formula  symmetry  case  method  remark  result
anti-CdI2-type dititanium monoxide  -  aluminum incorporated on the titanium sublattice (Al_Ti), 1-in-18 replacement  HSE06  -  density of states within about 0.4 eV of the Fermi level 0.227 states/eV per atom
Ta2SnO6  C2/c  Ga substituting for Sn, 1 in 4  PBEsol  -  calculated gap between filled and empty levels 0.604 eV
ordered Sc0.5In0.5N  Pm  -  HSE06  -  calculated widest gap near the Fermi level 2.599 eV; calculated gap between filled and empty levels 2.599 eV
ordered Ag7Sn0.5Ge0.5  Amm2  neutral silver monovacancy (V_Ag) (site 5 of 7), 32-atom supercell  r2SCAN  -  density of states within about 0.4 eV of the Fermi level 0.292 states/eV per atom
Br2Li4NNa  R-3m  neutral sodium monovacancy (V_Na), 32-atom host supercell, chemical potentials taken from the elemental phases  PET-OMat-S (machine-learned potential)  -  formation energy 1.14 eV
γ-TiAl  P4/mmm  Mg substituting for Al, 25% Mg  r2SCAN  -  lattice constant a 2.857 Å; lattice constant c 4.083 Å; mean distance from the doped site to its 12 nearest neighbours 2.867 Å; change in volume per atom 3.785 %
Au2SnSb  R3m  -  MACE-MPA-0 (machine-learned potential)  -  formation energy -0.08 eV per atom
Sc4NiIn3  P4/mmm  neutral Sc-on-In antisite (site 2 of 2), 32-atom cell  r2SCAN  -  density of states within about 0.4 eV of the Fermi level 0.569 states/eV per atom; spin polarisation near the Fermi level 23.03 %; net spin moment of the cell 4.544 μB; largest spin moment on one atom 0.490 μB
CdMgS6Zn4  R3m  -  PBEsol  -  calculated widest gap near the Fermi level 1.623 eV; calculated gap between filled and empty levels 1.623 eV
AlAs2In3N2  Pm  neutral arsenic-on-indium antisite defect (As_In) (site 2 of 6), 32-atom host supercell, chemical potentials taken from the elemental phases  HSE06  doubtful: it includes the strain energy of another functional's geometry  formation energy 0.87 eV
Al4CuNi  P-3m1  -  rev-vdW-DF2  doubtful: it includes the strain energy of another functional's geometry  formation energy -0.21 eV per atom
Pb3SSe4Sn2  I4/mmm  -  PBEsol  without LO-TO splitting  highest zone-center phonon frequency 154 cm⁻¹
Pd7Au5  C2/m  (100) surface, 6.4 Å film  PBEsol  -  work function 5.35 eV
AlAs2Ga3Sb2(010) slab  Cm  10.5 Å thick layer  sX-LDA  -  calculated band gap 0.89 eV
Pb5Sn2Se7  Immm  neutral Se vacancy (site 4 of 4), 28-atom cell  HSE06  -  calculated gap between filled and empty levels 0.067 eV
Mo3Te8Ti  Pmm2  neutral molybdenum-on-tellurium antisite defect (Mo_Te) (site 4 of 4), 24-atom host supercell, chemical potentials taken from the elemental phases  rVV10  -  formation energy 3.76 eV
NiAu4Cu3Sn4  Pmmm  neutral Sn interstitial, 24-atom cell  WC  -  density of states within about 0.4 eV of the Fermi level 0.373 states/eV per atom
Pt2CuIn4  R-3m  Ag substituting for Pt, 1 in 8  LDA  doubtful: it includes the strain energy of another functional's geometry  substitution energy 1.22 eV
CoNi4Pt3  P4/mmm  -  rVV10  doubtful: it includes the strain energy of another functional's geometry  formation energy -0.01 eV per atom
nickel monoxide  R-3m  hafnium incorporated on the nickel sublattice (Hf_Ni), 1-in-14 replacement  PBEsol  doubtful  substitution energy -4.83 eV
Sr3Al2Hf3O12  R3  neutral Al vacancy (site 2 of 2), 40-atom cell, from the pure elements  r2SCAN  -  formation energy 11.82 eV
tetragonal strontium tin oxide  -  -  HSE06  -  formation energy -2.31 eV per atom
AsCu5Sn  P4/mmm  -  HSE06  -  density of states within about 0.4 eV of the Fermi level 0.211 states/eV per atom
Fe4Co3NiPt4  Imm2  -  r2SCAN  -  density 13.32 g/cm³; mean distance to the nearest neighbour 2.458 Å; lattice constant a 4.124 Å; lattice constant b 10.50 Å; lattice constant c 7.137 Å; mean distance from Co to its 11 nearest neighbours 2.609 Å
CoCuAl2  Fm-3m  neutral Al-on-Co antisite, 32-atom cell, from the pure elements  BEEF-vdW  doubtful: it includes the strain energy of another functional's geometry  formation energy 1.76 eV
Sr4Te3  R-3m  -  PBEsol  -  lowest optical phonon at the zone centre (negative if imaginary) 38.35 cm⁻¹
HNbS2  R3m  nanosheet, 2-layer  r2SCAN  -  ionization potential 6.52 eV
O8Pb2SrV2  R-3m  -  HSE06  -  formation energy -2.28 eV per atom
AlAs2GaIn4P4  Cm  -  MACE-MPA-0 (machine-learned potential)  -  shear modulus (Hill average) 28.70 GPa; Young's modulus (Hill average) 75.40 GPa; highest zone-centre vibration of the computed cell 399.4 cm⁻¹; energy of mixing from In5GaP4As2 and Al5GaP4As2 in the Cm structure 18.68 meV/atom; Poisson's ratio (Hill average) 0.313; Vickers hardness (empirical estimate) 4.334 GPa
Ga3In3N8Sc2  Cm  neutral indium-on-gallium antisite defect (In_Ga) (site 2 of 3), 32-atom host supercell, chemical potentials taken from the elemental phases  r²SCAN+D3(BJ)-ATM  -  formation energy 0.91 eV
Al3Ir2La(110) slab  Cmcm  12.3 Å thick layer  HSE06  -  work function 3.23 eV
MgNb2Rh3(110) slab  P4/mmm  6.2 Å thick layer  HISS  -  work function 4.49 eV